Calculated properties

Task: estimate the DFT-HSE06 result for CsH₂I [No. 59].
Answer: calculated energy band gap 5.4 eV

Q: What does r2SCAN+U+rVV10 give for VTlCs₂Br₆ [No. 225]?
A: The calculated energy band gap is 1.5 eV.

Task: estimate the DFT-r2SCAN result for Th₂CN₄ [No. 139].
Answer: calculated energy band gap 1.6 eV

Q: What does DFT-HSE06 give for AgBaO₂ [No. 63]?
A: The calculated energy band gap is 0.0 eV.

Q: What does r2SCAN+U give for Cs4PuF7 [C2/m]?
A: The calculated energy band gap is 2.2 eV.

Q: What does DFT-r2SCAN give for AgNaCl₂ [No. 166]?
A: The calculated energy band gap is 3.1 eV.

Q: What does DFT-HSE06 give for NiV₃P₄O₁₆ [No. 6]?
A: The calculated energy band gap is 1.4 eV.

Q: What does DFT-r2SCAN give for KNaAl₂O₉As₂ [No. 62]?
A: The calculated energy band gap is 4.6 eV.

Task: estimate the DFT-HSE06 result for K4Y3ScO8 [R-3m].
Answer: calculated energy band gap 5.5 eV

Q: What does DFT-HSE06 give for LaCaRbBr₆ [No. 163]?
A: The calculated energy band gap is 5.8 eV.

Task: estimate the DFT-HSE06 result for TiPu₂Rb₂Se₆ [No. 12].
Answer: calculated energy band gap 0.9 eV

Q: What does DFT-HSE06 give for SbSe₂ [No. 166]?
A: The calculated energy band gap is 0.0 eV.

Task: estimate the DFT-HSE06 result for Cd₃GeSe₂F₆ [No. 12].
Answer: calculated energy band gap 3.0 eV

Q: What does DFT-r2SCAN give for LaRhH2 [P4/mmm]?
A: The calculated energy band gap is 0.0 eV.

Q: What does DFT-HSE06 give for C₈H₆AgNO₂ [No. 14]?
A: The calculated energy band gap is 3.4 eV.

Task: estimate the r2SCAN+rVV10 result for Ca3MgTe4 [Cmmm].
Answer: calculated energy band gap 2.0 eV

Q: What does DFT-HSE06 give for Cs2K2TeO5 [P42/mnm]?
A: The calculated energy band gap is 4.0 eV.

Q: What does DFT-HSE06 give for BaFe₃P₃O₁₂ [No. 74]?
A: The calculated energy band gap is 1.2 eV.

Q: What does GW (G0W0 from r2SCAN) give for Ga₂Ge₂O₇ [No. 12]?
A: The calculated energy band gap is 5.3 eV.

Task: estimate the DFT-r2SCAN result for CrSc₂Si₂ [No. 12].
Answer: calculated energy band gap 0.0 eV

Q: What does DFT-HSE06 give for GaCu₆O₈Cl [No. 225]?
A: The calculated energy band gap is 0.6 eV.

Task: estimate the DFT-HSE06 result for MgYTlBr₆ [No. 163].
Answer: calculated energy band gap 4.5 eV

Task: estimate the DFT-HSE06 result for Ag3FeCl2F6 [C2/m].
Answer: calculated energy band gap 0.5 eV

Task: estimate the DFT-r2SCAN result for Rh₅Ru₄V₄ [No. 87].
Answer: calculated energy band gap 0.0 eV

Q: What does DFT-HSE06 give for TiZnBi₂O₆ [No. 107]?
A: The calculated energy band gap is 2.7 eV.

Q: What does DFT-r2SCAN give for Ga₃Mn₄Sc₂C₃ [No. 15]?
A: The calculated energy band gap is 0.0 eV.

Q: What does DFT-HSE06 give for TiAg₂O₃ [No. 15]?
A: The calculated energy band gap is 2.6 eV.

Task: estimate the DFT-HSE06 result for Mg3HgSe4 [P-43m].
Answer: calculated energy band gap 2.3 eV

Task: estimate the r2SCAN+U result for Al₂CuO₄ [No. 8].
Answer: calculated energy band gap 0.6 eV

Q: What does r2SCAN+U give for GaCoNa₂O₄ [No. 166]?
A: The calculated energy band gap is 2.9 eV.

Q: What does DFT-HSE06 give for C6H21BN3P [Cc]?
A: The calculated energy band gap is 6.2 eV.

Task: estimate the r2SCAN+rVV10 result for C16Cl6F4 [P21/c].
Answer: calculated energy band gap 2.3 eV